Simulation summary

r2SCAN with HSE06 band edges predicts that Oᵢ in VScO₄ [Cmcm, orthorhombic] has a number of unpaired electrons in the +2 charge state of 0.00, a number of unpaired electrons in the +1 charge state of 1, a number of unpaired electrons in the 0 charge state of 0.00 and a number of unpaired electrons in the -2 charge state of 0.00.

r2SCAN with HSE06 band edges predicts that N_O in Mg₄Sb₂O₉ [P3̄c1, trigonal] (Wyckoff 6f, x = 0.29, y = 0, z = 0.25) has a number of unpaired electrons in the +1 charge state of 2, a number of unpaired electrons in the 0 charge state of 1 and a number of unpaired electrons in the -1 charge state of 0.00.